Calculated properties

We ran r²SCAN on HSE06 geometries on a substitutional Ti atom (Ti_C) in cubic diamond (C) (charge +1, spin 1/2, about C1 symmetry, nucleus: Ti with 12 C at 1.81 to 2.61 Å, part of the defect and with the most spin) (remark: transition-metal guests' couplings missed their lab check; the orbital term is left out, and may be large; in a test radical the isotropic part was over 25% off the all-electron value) and found that its ⁴⁷Ti anisotropic hyperfine coupling b (A∥ = a + 2b) is -4.60 MHz.
We ran hybrid DFT (HSE06) on Ti substituting for Hf (Ti_Hf) in HfO₂ (Pca2₁, #29) (charge -1, spin 1/2, about C1 symmetry, nucleus: Ti with 7 O at 2.03 to 2.39 Å, part of the defect and with the most spin) (remark: transition-metal guests' couplings missed their lab check; the electron may be partly the host's own; the orbital term is left out, and may be large) and found that its ⁴⁷Ti anisotropic hyperfine coupling b (A∥ = a + 2b) is 17.9 MHz.
We ran PBEsol on HSE06 geometries on Tc substituting for Ti (Tc_Ti) in rutile (TiO₂) (charge -1, spin 1, about D2h symmetry, nucleus: Ti with 6 O at 1.86 to 2.05 Å, 2.84 Å from the atom with the most spin, mean of 2 alike) (remark: hardly checked against measurements for such a metal; the orbital term is left out, and may be large) and found that its ⁴⁷Ti anisotropic hyperfine coupling b (A∥ = a + 2b) is 0.28 MHz.
When the Ti-Si pair (Ti_Al–Si_Al) in 2H-AlN (charge -1, spin 3/2, about C1 symmetry, nucleus: Ti with 4 N at 2.07 to 2.24 Å, part of the defect and with the most spin) is calculated with r²SCAN on HSE06 geometries (remark: transition-metal guests' couplings missed their lab check; the orbital term is left out, and may be large; in a test radical the isotropic part was over 25% off the all-electron value), the ⁴⁷Ti anisotropic hyperfine coupling b (A∥ = a + 2b) is -1.68 MHz.